parallel-plate capacitor of wurtzite-type Al₀.₆₇Sc₀.₃₃N(0001) with both Mo(110) plates grounded, 8 cation planes thick, ordered alloy with zigzag chains of the rarer cation, bcc Mo strained to fit the film, abrupt single-domain model, with W in place of the metal of the electrode's first plane at its top interface, polarized away from the top interface, at the interface that the polarization points away from; r2SCAN+rVV10 (remark: not checked against measurements); Sc(film)–W(electrode) contacts per unit interface area: 15.7 per nm²; minimum distance between Sc in the film and W in the electrode: 2.71 angstrom; average length of interfacial contacts between Sc atoms of the film and W atoms of the electrode: 3.31 angstrom